Simulation summary

r²SCAN run on monoclinic Cu₂HgSnSeS₃ in Cm finished: √⟨u²⟩ per Cartesian component for Cu at 0 K = 0.055 angstrom, √⟨u²⟩ per Cartesian component for Hg at 0 K = 0.044 angstrom, √⟨u²⟩ per Cartesian component for Sn at 0 K = 0.039 angstrom, √⟨u²⟩ per Cartesian component for Se at 0 K = 0.043 angstrom, √⟨u²⟩ per Cartesian component for S at 0 K = 0.052 angstrom
r²SCAN run on monoclinic Ca₂AuGa₂ in C2/m finished: Au-site Vzz = 19.1 ×10²¹ V/m², asymmetry parameter of the electric field gradient at Au = 0.39, Au NQCC (absolute value) = 252 MHz, highest Au NQR frequency = 129 MHz
r²SCAN+rVV10 run on MgHgSe2 in Pna21 finished: Hg-site Vzz = 0.98 ×10²¹ V/m², asymmetry parameter of the electric field gradient at Hg = 0.67
r²SCAN run on amorphous Nb₀.₆Si₀.₄O₂.₃–Ge interface (remark: a learned potential made the glass; this method failed its lab check) finished: dielectric film density = 3.179 g/cc, optical dielectric constant of the insulator = 3.194